Calculated properties

| Crystal | Case | Method | Remark | Dissociation energy at 0 K [eV] |
|---|---|---|---|---|
| the gas-phase dissociation SiHClI → SiHCl + I | - | B2GP-PLYP-D3(BJ)//ωB97X-D3(BJ) | not checked against measurements | 1.97 |
| cleavage of the RuF(CO)4–F bond in gas-phase RuF2(CO)4 | - | B2GP-PLYP-D3(BJ)//ωB97X-D3(BJ) | not checked against measurements | 3.80 |
| gas-phase dissociation SiH3(NEtMe) → SiH2(NEtMe) + H | - | PBE0-D3(BJ)//ωB97X-D3(BJ) | not checked against measurements | 3.56 |
| cleavage of the Mo(SiH3)F4–F bond in gas-phase Mo(SiH3)F5 | - | r2SCAN-D4//ωB97X-D3(BJ) | not checked against measurements | 3.86 |
| gas-phase dissociation GeMe(OH) → Ge(OH) + CH3 | - | CCSD(T)//ωB97X-D3(BJ) | not checked against measurements | 2.79 |
| gas-phase dissociation Co(allyl)(CO)3 → Co(CO)3 + allyl | - | B2GP-PLYP-D3(BJ)//ωB97X-D3(BJ) | not checked against measurements; the double hybrid and the other functionals disagree; spin-contaminated | 4.20 |
| gas-phase dissociation AlMe2(NiPr2) → AlMe(NiPr2) + CH3 | - | PBE0-D3(BJ)//ωB97X-D3(BJ) | not checked against measurements | 3.40 |
| vapor-phase Co(SiH3)(CO) splitting into neutral Co(CO) and SiH3 fragments | - | PBE0-D3(BJ)//ωB97X-D3(BJ) | not checked against measurements | 2.74 |
| the gas-phase dissociation AlHBr2 → AlBr2 + H | - | PBE0-D3(BJ)//ωB97X-D3(BJ) | not checked against measurements | 3.27 |
| gas-phase dissociation InH2(OiPr) → InH2 + OiPr | - | ωB97M-V//ωB97X-D3(BJ) | not checked against measurements | 3.38 |
| vapor-phase Si(GeH3)F3 splitting into neutral SiF3 and GeH3 fragments | - | r2SCAN-D4//ωB97X-D3(BJ) | not checked against measurements | 3.19 |
| the gas-phase dissociation BCl2(NH2) → BCl(NH2) + Cl | - | ωB97M-V//ωB97X-D3(BJ) | not checked against measurements | 5.27 |
| cleavage of the SbF2–F bond in gas-phase SbF3 | - | ωB97M-V//ωB97X-D3(BJ) | not checked against measurements | 4.93 |
| gas-phase dissociation AlMe(NCO) → Al(NCO) + CH3 | - | ωB97M-V//ωB97X-D3(BJ) | not checked against measurements | 1.39 |
| cleavage of the VOF–F bond in gas-phase VOF2 | - | PBE0-D3(BJ)//ωB97X-D3(BJ) | not checked against measurements | 5.45 |
| cleavage of the SiOBr–H bond in gas-phase Si(O)HBr | - | ωB97M-V//ωB97X-D3(BJ) | not checked against measurements | 3.46 |
| vapor-phase Ru(C2H4)(CO)3 splitting into neutral Ru(C2H4)(CO)2 and CO fragments | - | ωB97M-V//ωB97X-D3(BJ) | not checked against measurements | 1.47 |
| vapor-phase C5F10O splitting into neutral CF3CFC(O)CF3 and CF3 fragments | parent molecule: perfluoro(3-methyl-2-butanone) | PBE0-D3(BJ)//ωB97X-D3(BJ) | not checked against measurements | 3.04 |
| gas-phase dissociation MeNHNH2 → N2H3 + CH3 | parent molecule: methylhydrazine | CCSD(T)//ωB97X-D3(BJ) | not checked against measurements | 2.75 |
| gas-phase dissociation tBu-amd → CH3CNC(CH3)3 + NtBu | parent molecule: the neutral radical of the N,N'-di-tert-butylacetamidinato ligand | ωB97M-V//ωB97X-D3(BJ) | not checked against measurements | 3.15 |
| gas-phase dissociation SnCl(OEt) → Sn(OEt) + Cl | - | CCSD(T)//ωB97X-D3(BJ) | not checked against measurements | 4.16 |
| the gas-phase dissociation W(C2H4)(CO)5 → W(CO)5 + C2H4 | - | r2SCAN-D4//ωB97X-D3(BJ) | not checked against measurements | 1.44 |
| gas-phase dissociation TeMe(SMe) → Te(SMe) + CH3 | - | ωB97M-V//ωB97X-D3(BJ) | not checked against measurements | 2.14 |
| gas-phase dissociation PMe2(NHtBu) → PMe2 + NHtBu | - | B2GP-PLYP-D3(BJ)//ωB97X-D3(BJ) | not checked against measurements | 3.19 |